First-principles data

Q: What does r2SCAN+rVV10 with HSE06 band edges give for SrWO4(001) (I4_1/a) deposited on TiO2(112) (I4_1/amd)?
A: The valence band discontinuity ΔE_v (positive if higher in SrWO4) is -0.826 eV and the conduction band discontinuity ΔE_c (positive if higher in SrWO4) is 1.53 eV.